{"compound": "dhcp Pd", "space_group": "P63/mmc", "method": "DFT (r2SCAN)", "11 component of the elastic stiffness tensor in Voigt notation [GPa]": 278, "12 component of the elastic stiffness tensor in Voigt notation [GPa]": 146, "13 component of the elastic stiffness tensor in Voigt notation [GPa]": 131, "33 component of the elastic stiffness tensor in Voigt notation [GPa]": 281, "44 component of the elastic stiffness tensor in Voigt notation [GPa]": 41.0}
{"compound": "CaGe3Se4", "space_group": "Pm", "method": "DFT (r2SCAN)", "44 component of the elastic stiffness tensor in Voigt notation [GPa]": 11.8, "55 component of the elastic stiffness tensor in Voigt notation [GPa]": 8.0, "66 component of the elastic stiffness tensor in Voigt notation [GPa]": 40.9, "15 component of the elastic stiffness tensor in Voigt notation [GPa]": 5.1, "25 component of the elastic stiffness tensor in Voigt notation [GPa]": 2.1, "35 component of the elastic stiffness tensor in Voigt notation [GPa]": -3.7}